Q: What does Stillinger-Weber (force field) give for Hg$_{3}$Cd$_{4}$S$_{6}$Se (R3m, No. 160)?
A: The polycrystalline shear modulus in the Voigt-Reuss-Hill approximation is 31.84 GPa, the Hill-averaged Young's modulus is 81.67 GPa, the elastic modulus C$_{11}$ is 108.8 GPa, the elastic modulus C$_{12}$ is 41.12 GPa, the elastic modulus C$_{13}$ is 37.91 GPa and the elastic modulus C$_{33}$ is 112.0 GPa.

Q: What does HSE12s give for Sn$_{2}$Cu (Fm$\bar{3}$m, No. 225)?
A: The polycrystalline shear modulus in the Voigt-Reuss-Hill approximation is 12.06 GPa, the Hill-averaged Young's modulus is 34.08 GPa, the elastic modulus C$_{11}$ is 101.3 GPa, the elastic modulus C$_{12}$ is 46.97 GPa, the elastic modulus C$_{44}$ is 6.51 GPa and the VRH Poisson's ratio is 0.413.

Task: estimate the PET-OMat-S (machine-learned potential) result for Pd$_{8}$Ta (I4/mmm, No. 139).
Answer: polycrystalline shear modulus in the Voigt-Reuss-Hill approximation 62.99 GPa, Hill-averaged Young's modulus 168.6 GPa, elastic modulus C$_{11}$ 280.9 GPa, elastic modulus C$_{12}$ 91.89 GPa, elastic modulus C$_{13}$ 150.5 GPa and elastic modulus C$_{33}$ 216.3 GPa

Q: What does PET-MAD-S 1.6 (machine-learned potential) give for Cu2Cd2SSe3 (Cmmm)?
A: The polycrystalline shear modulus in the Voigt-Reuss-Hill approximation is 28.27 GPa, the Hill-averaged Young's modulus is 75.90 GPa, the VRH Poisson's ratio is 0.342, the polycrystalline P-wave velocity is 4.226 km s⁻¹, the polycrystalline transverse sound velocity is 2.070 km s⁻¹ and the θ$_{D}$^el is 257.0 K.

Q: What does MACE-MPA-0 (machine-learned potential) give for Au$_{2}$Pd$_{6}$Mn (C2/m, No. 12)?
A: The polycrystalline shear modulus in the Voigt-Reuss-Hill approximation is 46.91 GPa, the Hill-averaged Young's modulus is 126.7 GPa, the VRH Poisson's ratio is 0.350, the polycrystalline P-wave velocity is 4.029 km s⁻¹, the polycrystalline transverse sound velocity is 1.933 km s⁻¹ and the θ$_{D}$^el is 256.9 K.

Q: What does MACE-MPA-0 (machine-learned potential) give for Co$_{3}$AgNb$_{2}$ (R$\bar{3}$m, No. 166)?
A: The polycrystalline shear modulus in the Voigt-Reuss-Hill approximation is 54.08 GPa, the Hill-averaged Young's modulus is 147.6 GPa, the elastic modulus C$_{11}$ is 321.1 GPa, the elastic modulus C$_{12}$ is 182.2 GPa, the elastic modulus C$_{13}$ is 141.1 GPa and the elastic modulus C$_{33}$ is 180.3 GPa.

Task: estimate the PET-OMat-S+D3(BJ) (machine-learned potential) result for CdSe (R$\bar{3}$m, No. 166).
Answer: polycrystalline shear modulus in the Voigt-Reuss-Hill approximation 12.85 GPa, Hill-averaged Young's modulus 33.27 GPa, elastic modulus C$_{11}$ 68.73 GPa, elastic modulus C$_{12}$ 34.49 GPa, elastic modulus C$_{13}$ 10.05 GPa and elastic modulus C$_{33}$ 29.69 GPa
Experimentally, CdSe (P63mc) has a shear modulus of 15.3 GPa and a Young's modulus of 42 GPa.

Q: What does DFT (PBEsol) give for MgSr$_{2}$H$_{6}$ (P$\bar{3}$m1, No. 164)?
A: The polycrystalline shear modulus in the Voigt-Reuss-Hill approximation is 40.77 GPa, the Hill-averaged Young's modulus is 95.55 GPa, the elastic modulus C$_{11}$ is 101.8 GPa, the elastic modulus C$_{12}$ is 15.48 GPa and the elastic modulus C$_{13}$ is 26.10 GPa.

Q: What does MACE-MPA-0 (machine-learned potential) give for In$_{3}$Ir$_{4}$Fe (P4/mmm, No. 123)?
A: The polycrystalline shear modulus in the Voigt-Reuss-Hill approximation is 50.74 GPa, the Hill-averaged Young's modulus is 139.9 GPa, the elastic modulus C$_{11}$ is 266.6 GPa, the elastic modulus C$_{12}$ is 120.8 GPa, the elastic modulus C$_{13}$ is 187.2 GPa and the elastic modulus C$_{33}$ is 211.1 GPa.

Task: estimate the EAM (force field) result for PtNi15 (P-6m2).
Answer: polycrystalline shear modulus in the Voigt-Reuss-Hill approximation 73.40 GPa, Hill-averaged Young's modulus 192.7 GPa, elastic modulus C$_{11}$ 309.2 GPa, elastic modulus C$_{12}$ 151.1 GPa, elastic modulus C$_{13}$ 92.67 GPa and elastic modulus C$_{33}$ 266.1 GPa

Q: What does Stillinger-Weber (force field) give for ZnCd$_{2}$S$_{2}$Te (P3m1, No. 156)?
A: The polycrystalline shear modulus in the Voigt-Reuss-Hill approximation is 32.74 GPa, the Hill-averaged Young's modulus is 84.67 GPa, the elastic modulus C$_{11}$ is 120.7 GPa, the elastic modulus C$_{12}$ is 51.05 GPa, the elastic modulus C$_{13}$ is 40.28 GPa and the elastic modulus C$_{33}$ is 110.5 GPa.

Task: estimate the PET-OMat-S (machine-learned potential) result for Al5PtPd2 (I4/mmm).
Answer: polycrystalline shear modulus in the Voigt-Reuss-Hill approximation 46.96 GPa, Hill-averaged Young's modulus 125.7 GPa, elastic modulus C$_{11}$ 199.6 GPa, elastic modulus C$_{12}$ 92.39 GPa, elastic modulus C$_{13}$ 102.7 GPa and elastic modulus C$_{33}$ 173.9 GPa

Task: estimate the r2SCAN meta-GGA result for NbAs (I41md).
Answer: polycrystalline shear modulus in the Voigt-Reuss-Hill approximation 94.81 GPa, Hill-averaged Young's modulus 240.2 GPa, elastic modulus C$_{11}$ 288.8 GPa, elastic modulus C$_{12}$ 142.6 GPa, elastic modulus C$_{13}$ 114.9 GPa and elastic modulus C$_{33}$ 235.6 GPa

Q: What does SevenNet-0+D3(BJ) (machine-learned potential) give for TlHg$_{2}$LiS$_{4}$ (I$\bar{4}$2m, No. 121)?
A: The polycrystalline shear modulus in the Voigt-Reuss-Hill approximation is 6.56 GPa, the Hill-averaged Young's modulus is 18.80 GPa, the elastic modulus C$_{11}$ is 49.16 GPa, the elastic modulus C$_{12}$ is 46.05 GPa, the elastic modulus C$_{13}$ is 44.15 GPa and the elastic modulus C$_{33}$ is 53.56 GPa.

Q: What does MACE-MPA-0 (machine-learned potential) give for GaSrBa$_{2}$O (P4/mmm, No. 123)?
A: The polycrystalline shear modulus in the Voigt-Reuss-Hill approximation is 20.28 GPa, the Hill-averaged Young's modulus is 50.32 GPa, the elastic modulus C$_{11}$ is 55.55 GPa, the elastic modulus C$_{12}$ is 15.15 GPa, the elastic modulus C$_{13}$ is 22.24 GPa and the elastic modulus C$_{33}$ is 63.07 GPa.

Q: What does PET-OMat-S (machine-learned potential) give for PtAgCu2Al6 (P3m1)?
A: The polycrystalline shear modulus in the Voigt-Reuss-Hill approximation is 45.35 GPa, the Hill-averaged Young's modulus is 119.3 GPa, the elastic modulus C$_{11}$ is 171.5 GPa, the elastic modulus C$_{12}$ is 86.39 GPa, the elastic modulus C$_{13}$ is 58.23 GPa and the elastic modulus C$_{33}$ is 221.7 GPa.

Task: estimate the SOGGA result for Y$_{2}$S$_{3}$ (P2$_{1}$/m, No. 11) (same cell size and shape as Bi$_{2}$S$_{3}$).
Answer: polycrystalline shear modulus in the Voigt-Reuss-Hill approximation 18.63 GPa, Hill-averaged Young's modulus 43.50 GPa, VRH Poisson's ratio 0.168, polycrystalline P-wave velocity 3.765 km s⁻¹ and polycrystalline transverse sound velocity 2.379 km s⁻¹

Q: What does HSE06 hybrid DFT give for FeIn$_{2}$BiO$_{6}$ (R3, No. 146) (remark: not the ground state)?
A: The polycrystalline shear modulus in the Voigt-Reuss-Hill approximation is 58.66 GPa, the Hill-averaged Young's modulus is 157.7 GPa, the elastic modulus C$_{11}$ is 279.9 GPa, the elastic modulus C$_{12}$ is 153.3 GPa, the elastic modulus C$_{13}$ is 121.1 GPa and the elastic modulus C$_{33}$ is 202.6 GPa.

Task: estimate the PET-OMAD-S (machine-learned potential) result for Zn$_{2}$Pt$_{5}$Nb (I4/mmm, No. 139).
Answer: polycrystalline shear modulus in the Voigt-Reuss-Hill approximation 90.66 GPa, Hill-averaged Young's modulus 238.0 GPa, elastic modulus C$_{11}$ 317.8 GPa, elastic modulus C$_{12}$ 164.6 GPa, elastic modulus C$_{13}$ 166.4 GPa and elastic modulus C$_{33}$ 280.4 GPa

Q: What does PET-OMat-S (machine-learned potential) give for In$_{4}$NP$_{2}$Sb (P3m1, No. 156)?
A: The polycrystalline shear modulus in the Voigt-Reuss-Hill approximation is 21.10 GPa, the Hill-averaged Young's modulus is 56.00 GPa, the elastic modulus C$_{11}$ is 77.02 GPa, the elastic modulus C$_{12}$ is 39.29 GPa, the elastic modulus C$_{13}$ is 37.08 GPa and the elastic modulus C$_{33}$ is 108.9 GPa.

Q: What does DFT (PBEsol) give for AlGaPSb (P3m1, No. 156)?
A: The polycrystalline shear modulus in the Voigt-Reuss-Hill approximation is 32.81 GPa, the Hill-averaged Young's modulus is 83.66 GPa, the elastic modulus C$_{11}$ is 104.3 GPa, the elastic modulus C$_{12}$ is 41.45 GPa, the elastic modulus C$_{13}$ is 31.63 GPa and the elastic modulus C$_{33}$ is 142.1 GPa.

Task: estimate the DFT (PBEsol) result for CuNaSe (P6$_{3}$/mmc, No. 194).
Answer: polycrystalline shear modulus in the Voigt-Reuss-Hill approximation 22.71 GPa, Hill-averaged Young's modulus 58.10 GPa, elastic modulus C$_{11}$ 129.5 GPa, elastic modulus C$_{12}$ 62.34 GPa, elastic modulus C$_{13}$ 16.63 GPa and elastic modulus C$_{33}$ 37.88 GPa

Task: estimate the PET-OMat-S (machine-learned potential) result for Co$_{2}$Ni$_{3}$Ru (P3m1, No. 156).
Answer: polycrystalline shear modulus in the Voigt-Reuss-Hill approximation 101.4 GPa, Hill-averaged Young's modulus 259.9 GPa, elastic modulus C$_{11}$ 365.9 GPa, elastic modulus C$_{12}$ 140.1 GPa, elastic modulus C$_{13}$ 102.2 GPa and elastic modulus C$_{33}$ 371.8 GPa

Q: What does r2SCAN meta-GGA give for RbKGeF6 (P312)?
A: The polycrystalline shear modulus in the Voigt-Reuss-Hill approximation is 8.48 GPa, the Hill-averaged Young's modulus is 22.43 GPa, the elastic modulus C$_{11}$ is 47.90 GPa, the elastic modulus C$_{12}$ is 32.60 GPa and the elastic modulus C$_{13}$ is 13.16 GPa.

Task: estimate the MACE-MPA-0 (machine-learned potential) result for NbIr2Ru (Cmcm).
Answer: polycrystalline shear modulus in the Voigt-Reuss-Hill approximation 162.7 GPa, Hill-averaged Young's modulus 421.4 GPa, VRH Poisson's ratio 0.295, polycrystalline P-wave velocity 5.923 km s⁻¹, polycrystalline transverse sound velocity 3.192 km s⁻¹ and θ$_{D}$^el 429.8 K

Q: What does CHGNet 0.3.0 (machine-learned potential) give for WN (Pnma)?
A: The polycrystalline shear modulus in the Voigt-Reuss-Hill approximation is 87.60 GPa, the Hill-averaged Young's modulus is 240.8 GPa, the VRH Poisson's ratio is 0.374, the polycrystalline P-wave velocity is 5.250 km s⁻¹, the polycrystalline transverse sound velocity is 2.352 km s⁻¹ and the θ$_{D}$^el is 362.2 K.
In the lab, WN (phase not stated) shows a Young's modulus of 390 GPa (single crystal).

Task: estimate the CHGNet 0.3.0 (machine-learned potential) result for Ti$_{2}$Gd$_{2}$O$_{7}$ (C2/m, No. 12).
Answer: polycrystalline shear modulus in the Voigt-Reuss-Hill approximation 26.78 GPa, Hill-averaged Young's modulus 74.02 GPa, VRH Poisson's ratio 0.382, polycrystalline P-wave velocity 5.260 km s⁻¹, polycrystalline transverse sound velocity 2.300 km s⁻¹ and θ$_{D}$^el 309.7 K

Q: What does SevenNet-l3i5 (machine-learned potential) give for MnHgSSe (Cm, No. 8)?
A: The polycrystalline shear modulus in the Voigt-Reuss-Hill approximation is 11.92 GPa, the Hill-averaged Young's modulus is 33.01 GPa, the VRH Poisson's ratio is 0.385, the polycrystalline P-wave velocity is 3.313 km s⁻¹, the polycrystalline transverse sound velocity is 1.433 km s⁻¹ and the θ$_{D}$^el is 162.2 K.

Q: What does rVV10 give for C$_{8}$H$_{5}$FN$_{2}$O$_{6}$ (P$\bar{1}$, No. 2)?
A: The polycrystalline shear modulus in the Voigt-Reuss-Hill approximation is 3.81 GPa, the Hill-averaged Young's modulus is 10.34 GPa and the VRH Poisson's ratio is 0.356.

Task: estimate the PET-OMat-S (machine-learned potential) result for Mo$_{2}$Ti$_{2}$C$_{3}$ (R$\bar{3}$m, No. 166).
Answer: polycrystalline shear modulus in the Voigt-Reuss-Hill approximation 65.80 GPa, Hill-averaged Young's modulus 177.2 GPa, elastic modulus C$_{11}$ 380.9 GPa, elastic modulus C$_{12}$ 159.6 GPa, elastic modulus C$_{13}$ 129.2 GPa and elastic modulus C$_{33}$ 218.3 GPa

Q: What does PET-OMAD-S (machine-learned potential) give for Hf4Cu3 (I4/mmm)?
A: The polycrystalline shear modulus in the Voigt-Reuss-Hill approximation is 48.95 GPa, the Hill-averaged Young's modulus is 129.1 GPa, the elastic modulus C$_{11}$ is 163.4 GPa, the elastic modulus C$_{12}$ is 89.74 GPa, the elastic modulus C$_{13}$ is 101.7 GPa and the elastic modulus C$_{33}$ is 156.9 GPa.

Q: What does PET-OMAD-S (machine-learned potential) give for Al$_{4}$N$_{2}$AsSb (Pmm2, No. 25)?
A: The polycrystalline shear modulus in the Voigt-Reuss-Hill approximation is 36.53 GPa, the Hill-averaged Young's modulus is 95.91 GPa, the VRH Poisson's ratio is 0.313, the polycrystalline P-wave velocity is 5.674 km s⁻¹, the polycrystalline transverse sound velocity is 2.961 km s⁻¹ and the θ$_{D}$^el is 386.9 K.